HfWO4 [Pmn21], (1 0 0) face, d_slab = 7.6 Å by PBE => surface energy 1.29 J/m2
cubic CdS [F-43m], (1 1 0) face, d_slab = 4.2 Å by PW91 (remark: doubtful: it includes the strain energy of another functional's geometry) => surface energy 0.29 J/m2
AlGaNP [P3m1], (11-20) face, d_slab = 3.5 Å by PBE (remark: doubtful: it includes the strain energy of another functional's geometry) => surface energy 0.35 J/m2
K2NiF4-type Ba2RuO4 [I4/mmm], (001) surface, 20.0 Å film by PBE => surface energy 0.39 J/m2